Within PBEsol + Landauer transport, the (305)[010] symmetric tilt grain boundary in C11b WSi2 (remark: the same calculation in r2SCAN missed its lab check on pure metals' clean boundaries; a lower structure may exist; sensitive to the cell, as the crystal has few channels) is found to have a RA of 11.1 fΩ m², an electron reflection coefficient R (mean) of 64.7 % and an area-normalised Landauer conductance, G/A of 0.05825 ×10¹⁵ S/m².
Within PBEsol + Landauer transport, the Σ7 (41-50)[0001] symmetric tilt grain boundary in hcp Zr (remark: the same calculation in r2SCAN missed its lab check; may include another fault beside the boundary; a lower structure may exist; may depend on the cell's size; the boundary changed form in its last relaxation) is found to have a RA of 2.48 fΩ m², an electron reflection coefficient R (mean) of 56.0 % and an area-normalised Landauer conductance, G/A of 0.2253 ×10¹⁵ S/m².